Crystal & Space group & System & Theory & WF [eV] \\
\hline
trigonal RhBa2 (11-20) & P-3m1 & slab thickness = 8.8 Å & HISS & 2.35 \\
tetragonal Sc4Y (110) & I4/mmm & slab thickness = 4.7 Å & HISS & 2.54 \\
orthorhombic Si3C (001) & Cmcm & slab thickness = 8.3 Å & r2SCAN+rVV10 & 4.84 \\
TaNbW4 & P-3m1 & (11-20) surface, 4.5 Å film & r2SCAN & 4.60 \\